Calculated properties

At the r2SCAN+SOC level, the (100) face of Cs2MgBr4 in I4/mmm (8.0 Å film) shows an E_vac − E_CBM of 1.6 eV.

At the r2SCAN+D3(BJ)-ATM level, the (010) face of double perovskite Sr2YTaO6 (8.8 Å film) shows an E_vac − E_CBM of 1.8 eV.

According to HSE06, the (010) face of InAl2B2As5 in Cm (3.8 Å film) has an E_vac − E_CBM of 3.8 eV.

At the rVV10 level, a 2D sheet of LaH2Cl in R-3m (2 layers) shows an E_vac − E_CBM of 4.1 eV.

At the PBEsol level, the (11-20) face of CaMg2PBi in P3m1 (8.9 Å film) shows an E_vac − E_CBM of 3.4 eV.

At the LDA level, the (110) surface of cubic BAs in F-43m (6.8 Å film) shows an E_vac − E_CBM of 5.1 eV.

According to HISS+SOC, a 2D sheet of TlCl2Br in Cm (2 layers) (remark: doubtful) has an E_vac − E_CBM of 5.1 eV.

According to HISS, the (001) face of Li2Cu2TiS4 in I-42m (5.6 Å film) has an E_vac − E_CBM of 1.7 eV.